Computed values

YOBr [Pmmn, No. 59]; DD-r²SCANH with spin-orbit coupling; calculated band gap: 7.1 eV
RuThSi [P4/nmm, No. 129]; DFT (PBE); density: 9.73 g/cm³; cohesive energy: 6.67 eV/atom; states at Fermi level: 0.69 per eV per atom
CaKP [Pnma, No. 62]; r²SCAN+U ΔSCF, scaled to measurement; energy of Eu²⁺'s lowest 4f-5d absorption: 2.14 eV; energy of Eu²⁺'s 5d-4f emission: 1.84 eV
Pd3Lu4 [P-3, No. 147]; r2SCAN meta-GGA; density: 10.77 g/cm³; energy above competing phases: 92 meV/atom; cohesive energy: 4.96 eV/atom; states at Fermi level: 0.71 per eV per atom